{"formula": "CaMg2Cu4 intermetallic", "sg": "I4/mmm", "xc": "r²SCAN", "plasma frequency [eV]": 5.68, "vF,rms [×10⁵ m/s]": 7.55, "product of electrical resistivity ρ and carrier mean free path λ [×10⁻¹⁶ Ω m²]": 12.6, "ωp,min [eV]": 5.28, "max. plasma freq. [eV]": 5.86, "electrical resistivity times electron mean free path (ρ·λ) for transport along the best axis [×10⁻¹⁶ Ω m²]": 11.8}
{"formula": "Co3Ni2Pd2 intermetallic", "sg": "C2/m", "xc": "r²SCAN", "plasma frequency [eV]": 5.57, "vF,rms [×10⁵ m/s]": 4.23, "product of electrical resistivity ρ and carrier mean free path λ [×10⁻¹⁶ Ω m²]": 9.51, "ωp,min [eV]": 5.48, "max. plasma freq. [eV]": 5.70, "electrical resistivity times electron mean free path (ρ·λ) for transport along the best axis [×10⁻¹⁶ Ω m²]": 8.55}
{"formula": "neodymium iron germanide NdFe2Ge2", "sg": "I4/mmm", "xc": "r²SCAN", "plasma frequency [eV]": 3.89, "vF,rms [×10⁵ m/s]": 4.96, "product of electrical resistivity ρ and carrier mean free path λ [×10⁻¹⁶ Ω m²]": 19.0, "ωp,min [eV]": 3.71, "max. plasma freq. [eV]": 4.23, "electrical resistivity times electron mean free path (ρ·λ) for transport along the best axis [×10⁻¹⁶ Ω m²]": 18.1}
{"formula": "Fe2RhPt6 intermetallic", "sg": "C2/m", "xc": "r²SCAN", "plasma frequency [eV]": 3.88, "vF,rms [×10⁵ m/s]": 3.25, "product of electrical resistivity ρ and carrier mean free path λ [×10⁻¹⁶ Ω m²]": 13.1, "ωp,min [eV]": 3.79, "max. plasma freq. [eV]": 3.96, "electrical resistivity times electron mean free path (ρ·λ) for transport along the best axis [×10⁻¹⁶ Ω m²]": 11.8}